crystal, space group, system, method, remark, result
Ir(111) surface with a 1/4 ML (2×2) oxygen overlayer in fcc hollow sites, -, "Al atom (in C4H10AlO; bonded to O and C, and to O and Ir of the surface) of reacted AlMe2(OiPr) (split into C4H10AlO (on Ir and O) and CH3 (on O)), surface coverage 0.98 nm⁻²", RPBE ΔSCF on r2SCAN+rVV10 geometries, not checked against measurements; other products may be lower, "core-level Al 2p3/2 binding-energy shift (relative to Al bonded to O and 2 C in gaseous AlMe2(OiPr), after adding the adsorbate-free surface's work function) -1.34 eV"
gas-phase ligand-exchange reaction IrF6 + AlH3 → IrHF5 + AlH2F, -, -, PW6B95-D3(BJ)//ωB97X-D3(BJ), not checked against measurements; strong spin-orbit coupling is left out, reaction enthalpy at 298 K -199.2 kJ/mol
the reaction CHNC* → CH* + CN* on Ru(10-11), -, -, optB88-vdW//rev-vdW-DF2, the same calculation in rev-vdW-DF2 missed its lab check, activation barrier from the adsorbed reactant 0.32 eV
OH-terminated amorphous SiO2 (4.1 OH nm⁻²), -, "reaction [C2H3O2]* + MoO2Br2 → Br* + [C2H3O2]MoO2Br at a full inhibitor layer of acetic acid (bound by AcOH + OH* → C2H3O2* + H2O; 3.4 per nm²), less one molecule per cell,, 1.45 nm² surface unit cell, gas-phase pressure of 10 Pa", transition-state theory on rev-vdW-DF2//r2SCAN+rVV10, not checked against measurements; one patch of a glass that a learned potential made; the slab has a lower form; with estimated vibrations, "log10 of the net rate per site in s⁻¹, ignoring competing reactions (250 °C) -11.1; log10 of the net rate per site in s⁻¹, ignoring competing reactions (400 °C) -8.8; log10 of the net rate per site in s⁻¹, ignoring competing reactions (550 °C) -7.3"
chlorine substituting for molybdenum at the (211) twin boundary in C11b MoSi2, -, "preferred segregation site, areal solute density 1/0.85 nm⁻²", r²SCAN, -, shortest Cl-Si distance from the solute 2.29 Å; shortest Cl-Mo distance from the solute 2.50 Å; Voronoi volume of the Cl solute 17.6 Å³
"first transition state (TS1) of aqueous Si–N bond cleavage by H2O, assisted by H3PO4, in the Si(NH2)2F-NHSiH3 cluster model of silicon nitride", -, "3 further explicit waters, etchant at 1 mol/L, associative path; at this point: Si-O forms", ωB97M-V/SMD//B3LYP-D4, -, Si-N Wiberg bond order (bond to the leaving group) 0.87; intrinsic atomic orbital charge on the central Si 1.87 e; intrinsic atomic orbital charge on the leaving N -1.18 e; Si-O Wiberg bond order (forming bond) 0.14
rutile TiO2 with 2 Sc for Ti and 1 O vacancy in 8 formula units, -, "lowest arrangement found, (110) film at +2% biaxial strain, space group Imm2", r2SCAN+rVV10, not checked against measurements; for one orientation of the dopants, strain energy relative to the stress-free cell 40.7 meV per formula unit; mean in-plane stress (positive if tensile) 9.6 GPa
IGZO (ZnInGaO4), "R3m, #160", "H_i, ordered model, q = +1", GGA-PBEsol, its small supercell probably lowers the symmetry, distance from H to O (the nearest O) 0.99 Å; distance from H to O (the 2nd to 3rd nearest O) 2.16 Å; distance from H to Zn (the 2 nearest Zn) 2.21 Å; distance from H to Zn (the 3rd nearest Zn) 2.26 Å; distance from H to O (the 4th nearest O) 2.27 Å; distance from H to In (the nearest In) 2.36 Å
Li2Ca, "Fd-3m, #227", geometry optimized at the r²SCAN level, LAK, -, product ρλ of resistivity and mean free path (constant mean free path) 11.2 ×10⁻¹⁶ Ω m²
a-MoO3 surface (4.1 OH nm⁻²) representing the native oxide of molybdenum, -, "reaction MoCl5 → MoCl4* + Cl* at a full inhibitor layer of aniline (bound by aniline + OH* → C6H6N* + H2O; 2.7 per nm²), 1.46 nm² surface unit cell, gas-phase pressure of 10 Pa", transition-state theory on optB88-vdW//r2SCAN+rVV10, "not checked against measurements; a structure isn't fully relaxed; from a constrained structure, not a true saddle; one patch of a glass that a learned potential made; the product can fall back, so it assumes a further step that takes 1 s; with estimated vibrations", "log10 of the net rate per site in s⁻¹, ignoring competing reactions (250 °C) -3.6; log10 of the net rate per site in s⁻¹, ignoring competing reactions (400 °C) -5.9; log10 of the net rate per site in s⁻¹, ignoring competing reactions (550 °C) -7.2"
perovskite SrHfO3 with 1 Sr vacancy and 1 O vacancy in 8 formula units, -, "lowest arrangement found, stress-free, space group Pm, pseudocubic axes a ≤ b ≤ c, single domain at 0 K and fixed strain", r2SCAN+rVV10 with PBEsol's Born charges and ε∞, this method missed its lab check, mean static permittivity 24.8; static permittivity along a 25.6; static permittivity along b 24.5; static permittivity along c 24.2
reaction of SiF2(NH2)2 with H3PO4 in aqueous solution to form NH3 and SiF2(NH2)(OP(O)(OH)2), -, "solutes in molecular (undissociated) form, 1 M in pure water, implicit solvation only", ωB97M-V/SMD//B3LYP-D4, checked against only a few measurements, Gibbs energy of reaction at 25 °C -24.5 kJ/mol; electronic energy of reaction -29.8 kJ/mol